Simulation summary

## adsorbate-free Pd(111), surface Pd atom (bonded to 9 Pd, and to C and Ru of the adsorbate; 0.1 Å above the adsorbate-free surface's top heavy atom) beside intact adsorbed Ru(EtCp)2, coverage 0.95 per nm²
RPBE ΔSCF on r2SCAN+rVV10 geometries results
remark: its lab check passed, but had no case like this; partly dissociated, with a bond stretched by over 18%
E_B(Pd 3d5/2) (E_F = 0, calibrated to one experimental line): 335.18 eV
Pd 3d5/2 core-level shift with respect to the substrate line: 0.09 eV